formula; system; functional; remark; log10 of the net turnover frequency in s⁻¹ at 150 °C, neglecting competing reactions; log10 of the net turnover frequency in s⁻¹ at 250 °C, neglecting competing reactions; log10 of the net turnover frequency in s⁻¹ at 350 °C, neglecting competing reactions
amorphous SiO2 with 4.1 OH/nm²; "reaction O-H* + Ru(chd)(CO)3 → O-Ru(CO)3(chd·H)* (Ru(chd)(CO)3 = tricarbonyl(1,3-cyclohexadiene)ruthenium) at a full inhibitor layer of acetic acid (bound by AcOH + OH* → C2H3O2* + H2O; 3.4 per nm²), 1.45 nm² cell, gas at 10 Pa"; transition-state theory on HSE06-D3(BJ)//r2SCAN+rVV10; "not checked against measurements; one patch of a glass that a learned potential made; the product can fall back, so it assumes a further step that takes 1 s; the slab has a lower form; with estimated vibrations"; -33.8; -30.3; -27.9